Calculated properties

compound, symmetry, system, method, result, observed
ZrSb, P63/mmc, no spin, r²SCAN, density 6.92 g/cm³; cohesive energy 4.91 eV/atom; states at Fermi level 0.655 per eV per atom, -
Ag16O48PdTa14W, R-3, -, r²SCANh, density 9.23 g/cm³; energy above competing phases 18 meV/atom, -
Al3Fe10Pd17, Cmmm, -, r²SCAN, density 9.68 g/cm³; energy above competing phases 29 meV/atom; cohesive energy 4.55 eV/atom; states at Fermi level 0.51 per eV per atom, -
B9CaLi, C2/m, -, r²SCAN, density 2.22 g/cm³; energy above competing phases 18 meV/atom; cohesive energy 5.78 eV/atom, -
CaTi2O4, Cmcm, -, r²SCAN, density 4.44 g/cm³; energy above competing phases 32 meV/atom; cohesive energy 6.49 eV/atom; states at Fermi level 0.39 per eV per atom, -
Na2RhN, Immm, -, r²SCAN, density 3.85 g/cm³; energy above competing phases -65 meV/atom; cohesive energy 3.25 eV/atom; states at Fermi level 0.20 per eV per atom, -
S8Si3Zr, P21/c, -, r²SCAN+rVV10, density 2.59 g/cm³; energy above competing phases 12 meV/atom; cohesive energy 4.76 eV/atom, -
Ba2GaHoSe5, Cmc21, -, HSE, density 5.64 g/cm³; energy above competing phases 8 meV/atom, -
Ba2In4O3Sc6Y2, I-4m2, -, r²SCAN, density 5.22 g/cm³; energy above competing phases 45 meV/atom; cohesive energy 4.67 eV/atom; states at Fermi level 0.32 per eV per atom, -
AgCsHfSTe2, P21/m, -, r²SCAN+rVV10, density 6.50 g/cm³; energy above competing phases -11 meV/atom; cohesive energy 4.26 eV/atom, -
magnesium monoxide, -, -, r²SCAN, density 3.60 g/cm³; energy above competing phases -1570 meV/atom; cohesive energy 5.25 eV/atom, "density = 3.58 g/cm³ (periclase, 298 K), cohesive energy = 1000 kJ/mol (enthalpy of atomization)"
triberyllium dinitride, R-3c, -, r²SCAN, density 2.76 g/cm³; energy above competing phases 230 meV/atom; cohesive energy 5.18 eV/atom, "Be3N2 (α, Ia-3): density = 2.709 g/cm³ (pycnometric)"